Simulation summary

| Compound | Symmetry | Method | m$_e$* [m_0] |
|---|---|---|---|
| RbKMg$_6$Cd$_2$P$_6$ | Fmm2, no. 42 | DFT (LDA) | 0.36 |